Simulation summary

[revPBE] Al₅GeH₁₈ in C2, dopants on mutually distant sites (remark: doubtful: it includes the strain energy of another functional's geometry): interaction energy of the pair (negative for attraction) = -0.396 eV
[HSE06@PBE] ferroelectric orthorhombic hafnium oxide, (100) surface, film 5.2 angstroms in thickness: calculated band gap = 5.92 eV; vs lab value: HfO2 (phase not stated): band gap 6.0 eV (gate dielectric)
[DFT-PBEsol] NiAs-type chromium antimonide: density of states within about 0.2 eV of the Fermi level = 0.585 states/eV per atom, mean Fermi velocity = 4.539 10⁵ m/s, spin polarisation near the Fermi level = 22.23 %, largest spin moment on one atom = 2.631 μB; vs lab value: ordered moment 2.7 μB (for Cr, 298 K, neutron diffraction)
[DFT (LDA)] AlAg₂SrSb in I4mm, sodium atom occupying a strontium lattice site (Na_Sr), site fraction 1/5: substitution energy = 1.88 eV
[DFT-PBE] tetragonal yttrium oxychloride, neutral oxygen vacancy (V_O), 24-atom cell, μ_i = μ_i(pure element): formation energy = 6.31 eV
[DFT-PBE] ZnMg₂PAs in P3m1, neutral phosphorus vacancy (V_P), cell size N_atoms = 30: mean outward shift of the defect site's first shell of neighbours = -0.015 Å, largest shift of a host atom = 0.315 Å
[DFT-HSE06] ZrPtGe in F-43m, (110) surface, 10.8 Å film: calculated smallest direct gap = 0.554 eV
[rev-vdW-DF2] Zn₃MgSe₄ in P-43m: volume = 24.4 Å³ per atom
[PBE0@PBE] lanthanum tantalate (LaTaO₄) in P2/c: calculated band gap = 6.61 eV
[DFT-PBE] lanthanum ferrite (LaFeO₃) in Pm-3m: magnetic moment = 0.55 μB per atom; vs lab value: LaFeO3 (orthorhombic perovskite, Pnma): saturation moment per atom 0.0088 μB (single crystal, in a saturating field, weak ferromagnetic moment of canted antiferromagnet, bulk)
[PET-OMat-S+D3(BJ) (machine-learned potential)] Co₂SbAsS₂ in P2₁: volume = 15.0 Å³ per atom
[HSE06@PBE] Ge₂PBr, 2D slab: calculated widest gap near the Fermi level = 1.567 eV, calculated gap between filled and empty levels = 1.567 eV
[DFT-PBEsol] Ti₂ZrHfO₈ in Cm, neutral oxygen vacancy (V_O) (site 2 of 8), 36-atom cell, μ_i = μ_i(pure element): formation energy = 5.73 eV
[MS2] magnesium sulfate (MgSO₄) in Cmcm, neutral magnesium-on-sulfur antisite (Mg_S), 36-atom cell, μ_i = μ_i(pure element) (remark: doubtful: it includes the strain energy of another functional's geometry): formation energy = 6.16 eV
[revPBE+D3] Sn₂S₃Se in Pmn2₁, 2D slab, 1L nanosheet (remark: doubtful: it includes the strain energy of another functional's geometry): formation energy = -0.39 eV per atom
[DFT-PBE] KCNS in Pbcm, (010) surface, 13.1 Å film: calculated band gap = 4.17 eV
[DFT-PBE] ZnTe in F-43m, (110) surface, 17.3 Å film (remark: doubtful: it includes the strain energy of another functional's geometry): surface energy = 0.31 J/m²; vs lab value: surface energy 0.56 J/m² ((110) face, fracture energy, fracture experiments)
[PET-MAD-S 1.6 (machine-learned potential)] NbHf₅C₆ in C2/m: bulk modulus = 232 GPa
[revPBE] MgZn2-type Ru₂Zr, neutral ruthenium vacancy (V_Ru) (site 2 of 2), cell size N_atoms = 36: density of states within about 0.4 eV of the Fermi level = 1.014 states/eV per atom
[DFT-PBE] AgPb in Pm-3m, (110) surface, 10.3 Å film: work function = 4.00 eV
[DFT-PBE] Ga₂PAs in P3m1, (11-20) surface, film 7.8 angstroms in thickness: ionization energy = 5.36 eV
[HSE03] Ga₄AsP₃ in P-43m: calculated widest gap near the Fermi level = 1.748 eV, calculated gap between filled and empty levels = 1.748 eV; vs lab value: GaP0.75As0.25 (alloy, F-43m): band gap 2.12 eV (300 K, indirect, single-crystal epitaxial film, optical measurement)
[vdW-DF] silicon carbide (SiC) in P-6m2, (11-20) surface, film 10.8 angstroms in thickness (remark: doubtful: it includes the strain energy of another functional's geometry): surface energy = 1.86 J/m²; vs lab value: SiC (phase not stated): mean surface energy 2.8 J/m² (ceramic)
[DFT-r2SCAN] Pd2AgSn2 in P3m1, (11-20) surface, 8.9 Å film (remark: doubtful): density of states within about 0.2 eV of the Fermi level = 0.347 states/eV per atom